Computed values

r2SCAN gives the point defect Si_i in ordered Ga0.75Al0.25P (space group P-43m) (chemically ordered alloy) (remark: the guest may have taken a host atom's site) a nearest-neighbor Si-P distance (charge state +4) of 2.25 Å, a nearest-neighbor Si-P distance (charge state 0) of 2.26 Å and a nearest-neighbor Si-Ga distance (charge state -2) of 2.32 Å.